Y3Si6N11 (space group P4bm), biaxially strained by -0.75% in the (110) plane / PET-MAD-S 1.6 (machine-learned potential) / energy difference ΔE with respect to the unstrained lattice 1.541 meV per atom / mean in-plane stress (negative in compression) -2.781 GPa
PtTe2 (space group P-3m1), -1.5% biaxial strain in the (10-10) plane, other dimensions held / DFT-PBEsol / lowest zone-centre optic mode frequency (negative when imaginary) 108.2 cm⁻¹
CaPbF4 (space group P4/nmm) / LAK / CBM effective mass 0.65 m0
Ni4HfZrSi4 (space group Cmmm), uniaxial [010] strain of -0.5% / PET-OMat-S (machine-learned potential) / average volume per atom 14 A^3/atom
Ga7P4As3 (space group R3), -0.5% biaxial strain in the (0001) plane / PET-MAD-S 1.6 (machine-learned potential) / energy difference ΔE with respect to the unstrained lattice 0.516 meV per atom / mean in-plane stress (negative in compression) -0.812 GPa
cubic PbZrO3 (space group Pm-3m) / DFT-PBEsol / polycrystalline Poisson's ratio ν (Hill average) 0.291 / longitudinal acoustic velocity (polycrystalline average) 5.880 km s⁻¹ / transverse elastic wave velocity in the polycrystal 3.189 km s⁻¹ / Debye temperature Θ_D from the average sound velocity 437.3 K
Fe2MnNiB4 (space group Pm) / DFT-PBE / net spin moment 0.4 μ_B/atom
AlOCl (space group P2/c), lattice parameters set to FeOCl values / SCAN / calculated band gap 5.8 eV
NaH4BO4 (space group P21/c), at 1 GPa / PBE0@PBE / calculated band gap 7.9 eV
CdZn5S6 (space group P3m1) / DFT-HSE06 / calculated min. direct gap 2.901 eV
InTe (space group C2/m), on the lattice of InSe / optB88-vdW (remark: without LO-TO splitting) / highest phonon wavenumber at q = 0 (without LO–TO splitting) 209 cm⁻¹
Hf2TiMoSi4 (space group Pmmm), at 8 GPa / DFT-PBE / calculated band gap 0.0 eV
MgCaO2 (space group R-3m), biaxially strained by -1% in the (11-20) plane / DFT-PBE / reciprocal of the direction-averaged inverse hole effective mass 0.912 m0 / energy difference ΔE with respect to the unstrained lattice 1.879 meV per atom / mean in-plane stress (negative in compression) -2.710 GPa
Cu2InAlO4 (space group P2/m), +1.5% strain along the [010] axis, no transverse cell relaxation / DFT-PBEsol / calculated band gap 1.0 eV
PbTi2SnO6 (space group P4mm), biaxially strained by +1.5% in the (110) plane / HSEsol / calculated band gap 2.0 eV
Fe3NiAs4 (space group Pm) / DFT-PBEsol / heat of formation -0.3 eV per atom